Calculated properties

crystal  space group  system  method  remark  E_form [eV]
TiSiO4  F-43m  neutral H interstitial, 24-atom cell, from the pure elements  r2SCAN meta-GGA  -  2.2
Y2AuCuSi2  P-6m2, no. 187  neutral gold monovacancy (VAu), vs. pure elements, 24 atoms/cell  r2SCAN+SOC  -  2.0
Mg3Pt12Bi  P4/mmm, no. 123  neutral magnesium monovacancy (VMg) (site 2 of 2), vs. pure elements, 32 atoms/cell  r2SCAN+D3(BJ)+SOC  doubtful: it includes the strain energy of another functional's geometry  3.7
FeCo2S4  I41/amd, no. 141  neutral iron on the cobalt site (FeCo), vs. pure elements, 28 atoms/cell  PET-OMat-S (machine-learned potential)  -  0.1
In4Al4P3As5  Cm, no. 8  neutral arsenic on the aluminum site (AsAl) (next to 2 As and 2 P), vs. pure elements, 32 atoms/cell  MS0  doubtful: it includes the strain energy of another functional's geometry  2.8
MgY3Zn4  R-3m, no. 166  neutral yttrium on the magnesium site (YMg), vs. pure elements, 32 atoms/cell  BEEF-vdW  doubtful: it includes the strain energy of another functional's geometry  0.0
MgPt2Zn2Ga2  R-3m, no. 166  neutral magnesium on the gallium site (MgGa), vs. pure elements, 28 atoms/cell  GGA-PBEsol  -  -0.1
NiAl7  Fm-3m  neutral Al vacancy (next to 10 Al and 2 Ni), 64-atom cell, Al-rich  HSE06 hybrid DFT  doubtful: it includes the strain energy of another functional's geometry  0.8
MgVCo2  P4/mmm, no. 123  neutral vanadium monovacancy (v_V), vs. pure elements, 32 atoms/cell  GGA-PBEsol  -  2.6
ScTl2BiS4  P2/m  neutral S-on-Bi antisite, 32-atom cell, from the pure elements  optB88-vdW  doubtful: it includes the strain energy of another functional's geometry  2.5
Sr2MgIn7  P-4m2, no. 115  neutral strontium on the magnesium site (SrMg), vs. pure elements, 40 atoms/cell  r2SCAN+D3(BJ)-ATM+SOC  doubtful: it includes the strain energy of another functional's geometry  0.3
ZrCoPt2  P4/mmm, no. 123  neutral zirconium monovacancy (VZr), vs. pure elements, 32 atoms/cell  MACE-MPA-0 (machine-learned potential)  -  4.1
Sn2GeSi5  Cmm2, no. 35  neutral silicon on the germanium site (SiGe), vs. pure elements, 32 atoms/cell  PET-OMat-S (machine-learned potential)  -  0.1
ScSi2TaO8  I-4, no. 82  neutral tantalum on the silicon site (TaSi) (site 1 of 2), vs. pure elements, 24 atoms/cell  GGA-PBEsol  -  1.8
Ge6SiC  R3m, no. 160  neutral germanium monovacancy (VGe) (site 1 of 6), vs. pure elements, 32 atoms/cell  LAK  doubtful: it includes the strain energy of another functional's geometry  2.2
Ag3CuCo2Sn2  R-3m, no. 166  neutral copper on the cobalt site (CuCo), vs. pure elements, 32 atoms/cell  HSE06 hybrid DFT  doubtful: it includes the strain energy of another functional's geometry  0.2
Ca3Au4Zn2In2  P-3m1, no. 164  neutral indium on the zinc site (InZn), vs. pure elements, 33 atoms/cell  r2SCAN meta-GGA  -  -0.3
Hf3Zr3In  P63/m, no. 176  neutral boron interstitial (B_i), vs. pure elements, 28 atoms/cell  GGA-PBEsol  -  -0.8
RhZn2Ga  P63/mmc, no. 194  neutral rhodium on the gallium site (RhGa), vs. pure elements, 32 atoms/cell  HSE06 hybrid DFT  doubtful: it includes the strain energy of another functional's geometry  -0.4
Na3Ba3AsSb2  P-62m, no. 189  neutral antimony monovacancy (VSb), vs. pure elements, 27 atoms/cell  r2SCAN meta-GGA  -  4.2
Pt3Cu2  P4/m, no. 83  neutral platinum monovacancy (VPt) (next to 6 Cu and 6 Pt), Pt-rich case, periodic cell with 30 atoms  HSE06 hybrid DFT  doubtful: it includes the strain energy of another functional's geometry  1.4
InGa3Al2Sb6  C2, no. 5  neutral antimony on the gallium site (SbGa) (site 1 of 3), vs. pure elements, 36 atoms/cell  GGA-PBEsol  -  1.6
HfZr2TiN4  I-4m2, no. 119  neutral nitrogen monovacancy (VN) (next to 1 Hf, 2 Ti and 3 Zr), vs. pure elements, 32 atoms/cell  GGA-PBEsol  -  3.2
WMo2VSe8  Pmm2  neutral Mo interstitial, 24-atom cell, from the pure elements  rVV10  doubtful: the cells may differ in a second way, such as a distortion that only some of them made, so their differences needn't come from the stated change  1.8
ZnTiNb2O8  P2, no. 3  neutral oxygen monovacancy (VO) (site 3 of 4), vs. pure elements, 24 atoms/cell  HSE06 hybrid DFT  doubtful: it includes the strain energy of another functional's geometry  5.7
CaYAu2Ga4  Amm2, no. 38  neutral gallium monovacancy (VGa) (site 1 of 2), vs. pure elements, 32 atoms/cell  r2SCAN+SOC  doubtful: it includes the strain energy of another functional's geometry  1.3
Li2CoGeS4  Pc, no. 7  neutral lithium on the germanium site (LiGe), vs. pure elements, 32 atoms/cell  r2SCAN meta-GGA  -  2.0
CaPd2GaGe  P4/nmm, no. 129  neutral interstitial gallium (Ga_i), vs. pure elements, 30 atoms/cell  r2SCAN+SOC  doubtful: it includes the strain energy of another functional's geometry  1.6
SnIn2GeP4  Fmm2, no. 42  neutral germanium monovacancy (VGe), vs. pure elements, 32 atoms/cell  r2SCAN meta-GGA  doubtful  0.9
Ca2HfTaN4  P2/m  neutral Hf vacancy, 32-atom cell, from the pure elements  r2SCAN meta-GGA  -  4.6
Nb3W5  Im-3m, no. 229  neutral tungsten on the niobium site (WNb), W-rich case, periodic cell with 32 atoms  GGA-PBEsol  -  -0.2
In2Ga5As6Sb  Cm, no. 8  neutral hydrogen interstitial (H_i), vs. pure elements, 42 atoms/cell  r2SCAN meta-GGA  doubtful: it includes the strain energy of another functional's geometry  1.8